DFT results

a single Ni adatom on Si(100)-(2×1), with one Cl on each dimer atom was studied in r²SCAN+rVV10 (remark: the saddle lies beneath the surface), where its height above the clean surface's outermost atom (at the easiest hop's saddle) equals -2.72 Å and its Bader charge (at the easiest hop's saddle) equals -0.84 e.
Within r²SCAN+rVV10, Mo/1T-SnS₂ monolayer (single adatom) is found to have a height above the clean surface's outermost atom (at its lowest site) of -0.12 Å and a magnitude of its Hirshfeld spin moment (at its lowest site) of 0.00 μB.